{"compound": "Re at the Cu(111)/β-Si3N4(0001) coincidence interface", "system": "minimum-energy site, areal solute density 1/0.50 nm⁻², commensurate 9:1 surface cells, θ = 0°, ε(Si3N4) = -0.3%, -0.3%", "method": "r²SCAN", "remark": "an idealized interface, with no sites tried inside the Si3N4", "solute-to-nearest-N distance for the Re solute [Å]": 1.99, "solute-to-nearest-Cu distance for the Re solute [Å]": 2.47, "solute-to-nearest-Si distance for the Re solute [Å]": 2.51, "net Bader charge of the Re solute [e]": 0.25, "on-site moment of the Re solute by Hirshfeld population analysis [μB]": 0.79, "Voronoi volume VV of solute Re [Å³]": 12.5}